Computed values

AgF2H [R-3m]
functional: GGA-PBEsol
theoretical smallest direct gap: 1.407 eV

MgZnW2O8 [P2]
functional: rSCAN
theoretical smallest direct gap: 3.438 eV

LuBiC3N6 [R3], -1% biaxial strain in the (0001) plane
functional: LAK
theoretical smallest direct gap: 3.387 eV

C4H12Pb [Pnma]
functional: rVV10
theoretical smallest direct gap: 3.780 eV

ordered Ga0.8Al0.2P [R3m], +0.8% biaxial strain in the (0001) plane
functional: DFT-LDA
theoretical smallest direct gap: 1.445 eV

BaAl2TiO6 [R-3]
functional: HSE
theoretical smallest direct gap: 5.070 eV
median energy of the optical transitions: 10.77 eV

C14H12N2O4 [P-1], at 3 GPa
functional: r2SCAN+D3(BJ)
theoretical smallest direct gap: 2.217 eV

AgCuMgSiSe4 [I-4]
functional: GGA-PBEsol
theoretical smallest direct gap: 0.666 eV

Ag3CuS2 [I41/a], -1.6% biaxial strain in the (001) plane
functional: HSE
theoretical smallest direct gap: 1.881 eV
median energy of the optical transitions: 4.904 eV
observed: unstrained Ag3CuS2 (tetragonal, I41/amd): band gap 1.05 eV (298 K, direct, approximate value)

AgLi2AcBi2 [P-3m1]
functional: HSE12s
theoretical smallest direct gap: 0.871 eV

ordered In0.375Ga0.625As [R3m], at 1 GPa
functional: mBEEF
theoretical smallest direct gap: 0.200 eV

wurtzite InSb [P63mc], -1.2% uniaxial strain along [0001]
functional: HSE
theoretical smallest direct gap: 0.418 eV
energy relative to the unstrained cell: 1.340 meV/atom
uniaxial stress, positive in tension: -1.010 GPa
observed: unstrained InSb (zincblende, F-43m): band gap 0.17 eV (300 K)